| Formula | Symmetry | Method | V/N [Å3/atom] |
|---|---|---|---|
| Fr2ZnCdAs2 | #38 | hybrid DFT (HSE06) | 34.5 |